Simulation summary

Q: What does PBEsol on HSE06 geometries give for the germanium–calcium complex (Ge_Ga–Ca_Ga) in beta-gallium(III) oxide [C2/m, no. 12] (charge +1, spin 1/2, on the Ga site with 4 O at a mean 1.84 Å and the Ga site with 6 O at a mean 2.00 Å, about C1 symmetry, nucleus: O with 2 Ga at 1.91 to 2.07 Å and 1 Ca at 2.31 Å, with the most spin)?
A: The isotropic part of the ¹⁷O hyperfine tensor is -23.5 MHz, the ¹⁷O anisotropic hfi parameter (A∥ − a)/2 is -77.0 MHz, the ¹⁷O quadrupole coupling constant is -7.16 MHz and the net unpaired spin inside the atomic Voronoi polyhedron is 0.527 electrons.

Task: estimate the rev-vdW-DF2//r2SCAN+rVV10 result for the etch reaction MgF2(s) + 2 HI(g) → MgI2(g) + 2 HF(g) of solid MgF2 [P42/mnm] (remark: only r2SCAN+rVV10 has a lab check's verdict).
Answer: total reaction energy per atom removed 3.46 eV

Q: What does r2SCAN give for an In atom (bonded to 5 O at 2.10 to 2.19 Å) in amorphous In-Zn oxide (In:Zn = 2:1) (defect-free, quenched sample 3) (remark: such values missed their lab check, which had only other elements; a learned potential made the glass)?
A: The quadrupole coupling constant C_Q of ¹¹⁵In is -200 MHz and the electric-field-gradient (EFG) asymmetry η is 0.51.

Task: estimate the r2SCAN result for an H atom (of a hydroxyl; nearest O at 0.980 and 1.84 Å; its O has Zn at 2.03 Å (which has 4 O), In at 2.22 Å (6 O), In at 2.41 Å (5 O)) at interstitial H (charge +1; as a hydroxyl; nearest metals In at 2.4 Å, Zn at 2.4 Å, In at 2.7 Å, Zn at 2.7 Å and In at 2.7 Å) in amorphous In-Zn mixed oxide with a molar In-to-Zn ratio of 1:1 (remark: such values missed their lab check, which had only other elements; a learned potential made the glass).
Answer: electric quadrupole coupling constant C_Q of the ²H nucleus 0.252 MHz and electric-field-gradient (EFG) asymmetry η 0.04